Simulation summary

Q: What does PBEsol on HSE06 geometries give for the Rh_i defect in α-alumina (R-3c) (charge +1, spin 1, about S6 symmetry, nucleus: Al with 6 O at 1.85 to 1.97 Å, 6.61 Å from the atom with the most spin, mean of 6 alike) (remark: the isotropic part lacks core polarization)?
A: The isotropic ²⁷Al HFCC is 0.76 MHz and the ²⁷Al anisotropic hyperfine constant b (A∥ = a + 2b) is 0.11 MHz.

Q: What does HSE06 give for Ga_Al–Vac_N in 2H-aluminum nitride (charge +2, spin 1/2, about Cs symmetry, nucleus: Al with 3 N at 1.83 to 1.84 Å, 3.39 Å from the atom with the most spin, mean of 2 alike) (remark: the isotropic part lacks core polarization)?
A: The isotropic ²⁷Al HFCC is 40.2 MHz and the ²⁷Al anisotropic hyperfine constant b (A∥ = a + 2b) is 10.8 MHz.

Q: What does DD-PBE0 on HSE06 geometries give for Al on Y's site next to Ca on Y's site in cubic Y2O3 (Ia-3) (charge 0, spin 1/2, on the Y site with 6 O at a mean 2.28 Å and the Y site with 6 O at a mean 2.28 Å, about C1 symmetry, nucleus: Al with 4 O at 1.83 to 1.88 Å, part of the defect, 2.86 Å from the atom with the most spin) (remark: a lower, rearranged state exists; the isotropic part lacks core polarization)?
A: The isotropic ²⁷Al HFCC is -6.42 MHz and the ²⁷Al anisotropic hyperfine constant b (A∥ = a + 2b) is 0.38 MHz.